DFT results

crystal & symmetry & lab value & theory & remark & enthalpy of formation [eV/atom] \\
\hline
HgCdSeTe & I4̄m2 & - & r2SCAN & - & -0.42 \\
NaAuBr2 & R-3m & - & SCAN & doubtful: it includes the strain energy of another functional's geometry & -0.82 \\
tungsten molybdenum silicide (WMo₂Si₆) & C222 & - & r2SCAN & - & -0.37 \\
rock-salt lithium chloride & - & formation enthalpy = -408 kJ/mol (cubic) & LDA & - & -2.04 \\
rubidium lithium indium chloride (Rb₂LiInCl₆) & P4/mmm & - & PBEsol & - & -1.64 \\
GaAl4P5 & Cm & - & MACE-MPA-0 (machine-learned potential) & - & -0.59 \\
GaLu3O6 & R3 & - & r2SCAN & - & -3.34 \\
ZrSSe & C2 & - & LDA & - & -1.57 \\